Computed values

Compound, Space group, Case, Method, Remark, Result
an extra Mg atom in amorphous Al3O3N, -, "charge +2, Fermi level at mid-gap, mean over cells' lowest sites", PBEsol on r²SCAN geometries, not checked against measurements; a learned potential made the glass; the glass settled further in some cells, solution energy relative to bulk Mg -1.23 eV; E_sol (ref. free Mg atom) -2.95 eV
amorphous GeS2, -, "one Ar atom, at one cell's lowest site, centred 3.58 Å from the nearest atom of the undisturbed glass, closest contact Ar to S 3.61 Å", r²SCAN on r²SCAN+rVV10 geometries, not checked against measurements; a learned potential made the glass, "ΔE_sol (free gas → dissolved state, negative if exothermic) -0.08 eV"
Cu, Fm-3m, "O trapped at a vacancy, O next to 4 Cu, including the vacancy's formation, O taken from O2 gas", r²SCAN+rVV10 on rescaled r²SCAN geometries, not checked against measurements, solution energy without ZPE correction 0.31 eV; solution energy including r2SCAN zero-point energy 0.31 eV
AuAl₂, Fm3̄m, "nitrogen interstitial, most stable site, N taken from N2 gas", PBEsol on rescaled r²SCAN geometries, not checked against measurements, solution energy without ZPE correction 1.29 eV; solution energy including r2SCAN zero-point energy 1.29 eV
RhAl, Pm3̄m, "N at a vacancy trap on the Al sublattice, N next to 4 Al and 1 Rh, one Rh atom moved from its own site to a site of Al, including the vacancy's formation, N taken from N2 gas, removed Al referred to the pure element", RPBE on rescaled r²SCAN geometries, not checked against measurements, solution energy without ZPE correction 4.73 eV; solution energy including r2SCAN zero-point energy 4.76 eV
Mo, Im3̄m, "bound vacancy–chlorine pair, Cl next to 9 Mo, including the vacancy's formation, Cl taken from HCl with release of H2", PBEsol on rescaled r²SCAN geometries, not checked against measurements, solution energy without ZPE correction 3.57 eV; solution energy including r2SCAN zero-point energy 3.56 eV
non-crystalline SiO₂ with 1 mol of OH per 6 mol of Si (simulation cell Si₃₆O₇₅H₆), -, "one CO molecule, at one cell's lowest site, centred 3.27 Å from the nearest atom of the undisturbed glass, closest contact C to O 3.13 Å", PBE0-D3(BJ) on r²SCAN+rVV10 geometries, not checked against measurements; the glass is a bond-switching model, "ΔE_sol (free gas → dissolved state, negative if exothermic) -0.36 eV"
RuAl, Pm-3m, "He trapped at a vacancy of Ru, He next to 8 Al and 6 Ru, including the vacancy's formation, He taken from He gas, removed Ru referred to the pure element", r²SCAN+rVV10 on rescaled r²SCAN geometries, not checked against measurements, solution energy without ZPE correction 3.42 eV; solution energy including r2SCAN zero-point energy 3.50 eV
an extra Ag atom in amorphous As2Se3, -, "charge -1, Fermi level at mid-gap, mean over cells' lowest sites", r²SCAN+rVV10 on r²SCAN geometries, not checked against measurements; a learned potential made the glass; the guest binds to a flaw of the glass in some cells, solution energy relative to bulk Ag -0.12 eV; E_sol (ref. free Ag atom) -3.30 eV
an extra Ga atom in phosphosilicate glass with one P to eight Si, -, "charge +3, Fermi level at mid-gap, mean over cells' lowest sites", PBEsol on r²SCAN geometries, not checked against measurements; the glass is a bond-switching model, solution energy relative to bulk Ga 5.07 eV; E_sol (ref. free Ga atom) 2.00 eV
porous OSG (SiCOH) network of composition Si₂₇C₁₈O₄₅H₅₄ with three Si atoms for every two methyl groups, -, "one Kr atom, at one cell's lowest site, centred 2.85 Å from the nearest atom of the undisturbed glass, closest contact Kr to H 3.07 Å", rev-vdW-DF2 on r²SCAN+rVV10 geometries, not checked against measurements; the glass is a bond-switching model, "ΔE_sol (free gas → dissolved state, negative if exothermic) -0.25 eV"
WN, Pm3̄m, molybdenum interstitial, RPBE on r²SCAN geometries, not checked against measurements, solution energy of Mo relative to bulk Mo 0.51 eV